r²SCAN+rVV10 gives ordered MgSe0.5S1.5 [P21] a shear modulus of 40 GPa and an E of 100 GPa.
r²SCAN+rVV10 gives chalcopyrite CdGeAs2 a ΔHf of -0.13 eV/atom. As measured, it has a formation enthalpy of -64.8 kJ/mol, or -0.168 eV/atom.
r²SCAN+U gives PdTi11O24 [Pmmm] a shear modulus of 115 GPa and an E of 296 GPa.
r²SCAN+D4 gives a (100)-oriented ordered Ge0.5Si0.5Se2 surface [P21] a VBM depth below vacuum of 6.14 eV.
r2SCAN gives monazite-type YPO4 a ΔHf of -3.26 eV/atom.
PBEsol predicts that Ti3Cr3O [Fd-3m] has a ΔHf of -0.88 eV/atom.
r2SCAN gives the (0001) surface of Mg2CdB30C6N24 [P-3] a surface energy γ of 0.06 J m-2.
r2SCAN predicts that a (116)-oriented chalcopyrite CdSnP2 surface has a surface energy γ of 0.74 J m-2.
r2SCAN predicts that a (121)-oriented ZnB2O4 surface [I-4] has a surface energy γ of 1.20 J m-2.
HSE06 predicts that AgGeBr3·H2O [Cc] has a V/N of 30.6 Å³/atom.
r2SCAN predicts that PdPt3Sc4O14 [R-3m] has a D_calc of 7.62 g cm⁻³, an energy above the lowest-energy combination of other phases of -2 meV atom⁻¹ and an E_coh of 5.63 eV/atom.
r2SCAN predicts that HfZrO4 [P212121] has a V/N of 11.2 Å³/atom.